TASK gives an O vacancy with added N near the interface of monoclinic HfO₂(001) on amorphous SiO₂ (1.5 Å into the monoclinic HfO2 from interface 1) (remark: one site in one model; a metastable level in HSE06; includes a wider rearrangement of the stack; the same calculation in HSE06 missed its lab check) a trap level Et(+5/+4) above EV of monoclinic HfO₂ of 0.76 eV, a trap level Et(+2/+1) above EV of monoclinic HfO₂ of 1.90 eV and a trap level Et(+1/0) above EV of monoclinic HfO₂ of 0.87 eV.

r2SCAN on HSE06 geometries gives Li on Zn's site next to Mg on Zn's site in wurtzite ZnO (P63mc) (charge 0, spin 1/2, about Cs symmetry, nucleus: O with 1 Li at 1.88 Å and 3 Zn at 1.94 to 1.95 Å, 3.41 Å from the atom with the most spin, mean of 2 alike) (remark: in a test radical the isotropic part was over 25% off the all-electron value) a ¹⁷O hyperfine coupling (Axx + Ayy + Azz)/3 of -3.38 MHz and an axial component of the ¹⁷O hyperfine tensor, (A∥ − A_iso)/2 of -4.38 MHz.

DFT-r2SCAN gives Sr-substituted Pbca Hf₀.₅Zr₀.₅O₂ (antipolar orthorhombic), Sr/(all cations) = 3.12%, compensating O vacancy site fraction = 1.56% (clamped to the polar phase's (111) plane at +3% biaxial strain, in its own lowest orientation, one quasi-random Zr16Hf15SrO63 cell) (remark: not checked against measurements) a shortest lattice parameter of the pseudocubic cell of 5.124 Å, a pseudocubic lattice parameter bpc, with apc ≤ bpc ≤ cpc of 5.160 Å and a longest edge of the pseudocubic cell of 5.329 Å.

r2SCAN + one-dimensional multiphonon theory with HSE06 coupling predicts that magnesium substituting for silicon next to a carbon self-interstitial (Mg_Si–Cᵢ) in 4H-silicon carbide (on the quasi-cubic site of Si, net spin 1 μB at charge +1 and 0 μB at charge 0, in a metastable form at charge 0) (remark: it has rearranged away from the named sites; other routes probably dominate; such values missed their lab check badly, and real capture can be far faster) has a σn (direct multiphonon, 300 K, q = +1) of 1.6e-19 cm².

DFT-r2SCAN predicts that an O atom (bonded to 3 In and 1 Zn; 2.82 Å from the defect) at an O vacancy with one H 2.7 Å away (charge -1; as H on metal; the missing O was bonded to 4 In; the metals nearest to the vacant site are In at 1.9 Å, In at 2.3 Å, In at 2.6 Å, In at 2.7 Å and In at 2.8 Å) in amorphous oxide with a metal composition of In:Ga:Zn = 3:1:1 (remark: not checked against measurements; a learned potential made the glass; it may ionize in a larger cell; metals trap two of the electrons, and in HSE06 such forms are almost never as stable as charge +1; without the cell's charged background, about 0.2 eV higher per unit of positive charge; with the core hole its sign may differ) has an initial-state chemical shift of the O 1s binding energy from its mean in the defect-free film of -0.07 eV and an O 1s binding energy shift without final-state effects, relative to the same atom in the absence of the defect of 0.07 eV.

DFT (LDA) gives Hf₀.₅Zr₀.₅O₂ in the tetragonal P42/nmc structure with Mg replacing 3.12% of the cations, charge-balanced by vacancies on 1.56% of the O sites (clamped to the polar phase's (001) plane at +1% biaxial strain, in its own lowest orientation, one quasi-random Zr16Hf15MgO63 cell) (remark: the same calculation in r2SCAN+rVV10 missed its lab check; the tetragonal cell is distorted, and is tetragonal only on average) an energy relative to the polar orthorhombic Pca2_1 film of 40.1 meV per formula unit.

r2SCAN+rVV10 predicts that a vacuum-separated ZrO₂ (111) slab containing 5 cation planes and constructed from the non-centrosymmetric orthorhombic structure (space group Pca2_1) (polar axis c, with 1 × (3 O replaced by 2 N) on each face per 46 Å² cell) (remark: not checked against measurements) has a mean N–cation distance for 4-fold cation-coordinated N inside the film of 2.17 Å and a mean Bader charge on N with 4 cation neighbors, film interior of -1.67 e.

BEEF-vdW on rev-vdW-DF2 geometries gives an ordered monolayer of the alcohol C4H10O (R-OH → RO* + H*, R = butyl, H* on a surface anion) on bare tetragonal SrTiO3(001), SrO-ended (4.95 molecules per nm², 3 per cell) (remark: not checked against measurements) a reaction energy per molecule relative to the uncoated surface and gas-phase molecules (negative = favorable) of -1.22 eV.

r2SCAN on HSE06 geometries predicts that bromine substituting for oxygen (BrO) in β-gallium(III) oxide (charge +2, spin 1/2, on the O site with 3 Ga at a mean 1.91 Å, about C1 symmetry, nucleus: Ga with 5 O at 1.90 to 2.07 Å and 1 Br at 2.49 Å, 3.83 Å from the atom with the most spin) (remark: this charge is never the stable one; the isotropic part lacks core polarization; in a test radical the isotropic part was over 25% off the all-electron value) has an A_iso(⁶⁹Ga) of -9.93 MHz and a ⁶⁹Ga anisotropic hyperfine parameter b (A∥ = a + 2b) of 0.29 MHz.

DFT-r2SCAN gives an O atom (neighbours Ga at 2.07 Å (which has 5 O), In at 2.15 Å (6 O), In at 2.23 Å (5 O), In at 2.30 Å (6 O)) in amorphous In-Ga-O with In:Ga = 2:1 (defect-free, quenched sample 5) (remark: not checked against measurements; a learned potential made the glass) an initial-state chemical shift of the O 1s binding energy from its mean in the defect-free film of 0.37 eV.

HSE06 on r2SCAN+rVV10 geometries gives wurtzite ZnS with 8.33% Mg on the cation sublattice (stress-free, one quasi-random Zn44Mg4S48 cell, uniform polarization reversal through the layered hexagonal structure) a computed energy gap (at the transition state) of 2.69 eV.

harmonic transition-state theory on RPBE//rev-vdW-DF2 predicts that Si₂H₆* → SiH₃SiH₂* + H* on the Ni/Si-terminated NiSi(010) surface (lattice parameters b < a < c) (remark: further bonds break past the saddle) has a log10 of the reverse reaction rate per site in s⁻¹ at unit coverages and 300 °C of 6.2 and a log10 γ at 300 °C, γ = reaction probability per gas-surface collision of -1.8.

r2SCAN on HSE06 geometries gives sulfur substituting for oxygen (SO) in HZO (Pc) (polar orthorhombic phase, Hf and Zr in alternate (001) planes, charge +3, spin 1/2, on the O site with 2 Hf and 1 Zr at a mean 2.11 Å, about C1 symmetry, nucleus: Hf with 7 O at 2.06 to 2.35 Å and 1 S at 2.97 Å, 2.97 Å from the atom with the most spin) (remark: this charge is never the stable one) a N↑ − N↓ in the atom's Voronoi cell of 0.001 electrons.

DFT-r2SCAN predicts that layered hexagonal ZnO with its layers held flat and S on 2.08% of the anion sites (stress-free, Zn48O47S cell) (remark: not checked against measurements) has an energy above the wurtzite phase of 126.8 meV per formula unit.

r2SCAN ΔSCF on HSE06 geometries predicts that an O atom (bonded to 3 Hf at 2.03 to 2.14 Å; 2.7 Å from the defect's centre; 4.0 Å into the amorphous HfO2 from the interface) at interstitial O (charge -2; 2.7 Å into the amorphous HfO2 from the interface) in a stack of non-crystalline HfO₂ layer over a non-crystalline In₃GaZn₂O₈ underlayer (remark: atoms' shifts narrowly missed their lab check; one small model of the interface; includes a wider rearrangement of the stack; atoms move off their sites) has a ΔBE (O 1s, same atom, with defect minus without) of -1.00 eV.

HISS predicts that antimony substituting for gallium (SbGa) in zinc-blende gallium(III) arsenide (F4̄3m) (net spin 1 μB at charge +1 and 0 μB at charge 0) (remark: such values missed their lab check) has a vertical optical emission energy, conduction band to defect, charge +1 before capture of 0.22 eV, a vertical optical ionization energy, electron to the conduction band, initial charge state 0 of 0.55 eV, a vertical luminescence energy for valence-band hole capture, initial defect charge 0 of 1.17 eV and an E_opt (vertical), hole photoionization to the valence band from charge +1 of 1.49 eV.

r2SCAN+rVV10 gives antipolar orthorhombic (Pbca) HfO2 with N on 3.12% of the anion sites and compensating vacancies on 1.56% of the O sites (clamped to the polar phase's (111) plane at 0% biaxial strain, in its own lowest orientation, Hf32O61N2 cell) an average Bader charge of Hf of 2.71 e, an average Bader charge of O of -1.37 e and an average Bader charge of N of -1.73 e.

r2SCAN ΔSCF on r2SCAN+rVV10 geometries gives a C atom (in C2H5; bonded to 3 H and C) of the adsorbed product of the step ZnEt2 → ZnEt* + Et* on clean (111) surface of platinum (coverage 0.94 per nm²) (remark: its lab check passed, but had no case like this; the program warned about the relaxation's electronic state; the product may have lower forms) a C 1s core-level binding energy relative to EF (calibrated against one experimental peak) of 283.50 eV.

r2SCAN ΔSCF on r2SCAN+rVV10 geometries predicts that a Cl atom (bonded to Ti of the surface; one of 2 alike) of reacted GaCl3 (split into ClGa (on Ti) and 2 × Cl (on Ti)) on clean (100)-oriented TiN surface (coverage 0.86 per nm²) (remark: its lab check passed, but had no case like this; other products may be lower) has a Cl 2p3/2 core-level binding energy relative to EF (calibrated against one experimental peak) of 198.47 eV.

PBEsol on HSE06 geometries gives zinc substituting for gallium next to zinc substituting for gallium (ZnGa–ZnGa) in zinc-blende gallium(III) phosphide (F4̄3m) (charge -1, spin 1/2, about C2v symmetry, nucleus: P with 3 Ga at 2.34 to 2.36 Å and 1 Zn at 2.39 Å, 3.82 Å from the atom with the most spin, mean of 2 alike) (remark: probably depends on the cell's size) a N↑ − N↓ in the atom's Voronoi cell of 0.068 electrons.

HSE06-D3(BJ)//r2SCAN+rVV10 with a CCSD(T) cluster correction predicts that the reaction O-Si(OMe)3* + H2O → O-Si(OH)(OMe)2* + MeOH (co-reactant's ligand exchange; following O-H* + Si(OMe)4 → O-Si(OMe)3* + MeOH; the grafted Si is bonded to one O of the surface) on α-cristobalite SiO2(101) with 4.9 single silanols per nm² (1.63 nm² cell) (remark: r2SCAN+rVV10 missed its lab check on barriers; a higher saddle may lie on the way) has a barrier height ΔE‡ referenced to the adsorbed reactant state of 1.49 eV, a saddle-point energy relative to the reactant asymptote of 0.74 eV and a backward activation energy from the adsorbed product complex of 1.13 eV.

r2SCAN+rVV10 predicts that Sr₅Ti₄O₁₃:K,Ta (RP structure, 2 K_Sr and 2 Ta_Ti per 2 f.u.) (lowest arrangement found, stress-free, space group C2) (remark: not checked against measurements) has an O-projected weight of the valence band edge of 0.98 and a Ti character of the CBM of 0.94.

r2SCAN+rVV10 predicts that the reaction Zr(NMe2)2* + F* + HNMe2(g) → Zr(NMe2)3* + HF(g) at a top Zr atom (originally bonded to 6 F) on β-ZrF₄(1̄11) surface (1.80 nm² cell) (remark: not checked against measurements; a state may be metastable) has a ligand uptake energy (negative = exothermic) of 1.44 eV.

RPBE//rev-vdW-DF2 predicts that atomic H adsorbed on Al-terminated θ-CuAl2(001) precovered with 1.1 iPr-amd per nm² (1.83 nm² cell, iPr-amd: N,N'-diisopropylacetamidinate) (remark: the same calculation in rev-vdW-DF2 missed its lab check on clean surfaces; the clean surface's cell may differ in width) has an adsorption energy difference from the bare surface (positive if weaker) of -0.04 eV.

HSE06 (partly with r2SCAN force constants) + T-matrix predicts that a bromine substitutional (BrGe) in diamond-cubic germanium (charge +1) (remark: not checked against measurements; rough, as its electronic state depends on the k-points; rough, as an atom is too loosely held to be harmonic) has a lowest-lying phonon scattering resonance frequency, phase-shift derived, sharp or broad of 1.4 THz.

ωB97M-V/SMD//B3LYP-D4 gives Si-Ge bond breaking by F⁻(aq) in SiGe modeled as a SiF₃-Ge(SiH₃)₃ cluster (3 further explicit waters, etchant at 1 mol/L, associative path) (remark: this method missed its lab check; rough, as its top isn't a saddle; ωB97M-V's barriers for Ge and SiGe are far above those from measured etch rates) a gas-phase electronic component of the free-energy barrier at 25 °C of -68.1 kJ/mol, an implicit solvation contribution to the free energy barrier at 25 °C of 29.4 kJ/mol, a ΔZPE term of the free-energy barrier ΔG‡ at 25 °C of 7.7 kJ/mol, a ΔH‡_thermal (25 °C, excl. ZPE) of -0.3 kJ/mol and an entropy term (-TΔS) of the free energy barrier at 25 °C of 57.7 kJ/mol.

DD-PBE0 on r2SCAN geometries predicts that an Zn atom inserted into amorphous Si₂N₂O (mean over cells' lowest sites) (remark: not checked against measurements; a learned potential made the glass; the guest binds to a flaw of the glass in some cells) has an ε(2+/0) − Ev of 2.40 eV.

PBEsol on rescaled r2SCAN geometries gives an excess carbon atom in a-Ru₇₀Ta₃₀ (in one cell, at the most stable site, with nearby atoms Ru 2.05, Ru 2.11, Ru 2.13, Ru 2.16, Ta 2.35, Ru 2.36, Ta 2.49 Å away, without zero-point energy) (remark: not checked against measurements; a learned potential made the glass) a solution energy per solute atom at the energetically preferred site, with respect to diamond of -0.46 eV.

DD-PBE0 on HSE06 geometries predicts that molybdenum substituting for gallium (MoGa) in wurtzite gallium(III) nitride (P6₃mc) (charge +1, spin 1, about C3v symmetry, nucleus: N with 4 Ga at 1.94 to 1.95 Å, 4.98 Å from the atom with the most spin, mean of 3 alike) has an isotropic ¹⁴N hfcc of 0.72 MHz, a nitrogen-14 anisotropic hyperfine parameter (A∥ − a)/2 of 0.12 MHz, a ¹⁴N NQCC of 0.17 MHz and a N↑ − N↓ in the atom's Voronoi cell of 0.004 electrons.

rev-vdW-DF2//r2SCAN+rVV10 gives the removal of one surface atom as Ru(g) on S-adsorbed Ru(101̄0) (θ = 13.1 S/nm², initially adsorbate-free surface) (0.92 nm² cell) (remark: not checked against measurements; a rebuilt layer, which a real surface needn't reach; an upper bound; r2SCAN+rVV10's magnetism here may be an artefact) an energy of removal at the most favourable site found, using surface ligands where any are needed of 8.30 eV.

rev-vdW-DF2 gives an ordered monolayer of the sulfonic acid C12H26O3S (R-SO3H → RSO3* + H*, R = dodecyl, H* on a surface anion) on bare hexagonal La2O3(0001) (2.99 molecules per nm², 2 per cell) (remark: this kind of calculation missed its lab check; such tilts were far too large; includes a rearrangement of the surface) an average cant angle of the tails, measured from the surface normal of 58 degrees.

rev-vdW-DF2 gives adsorbed SiIN(CH₃)₂ splitting into adsorbed N(CH₃)₂ and SiI on tetragonal MoSi₂(110) with Mo/Si termination (remark: not checked against measurements; an adsorbate has partly split) a ΔEr (each adsorbed species calculated separately) of 0.32 eV.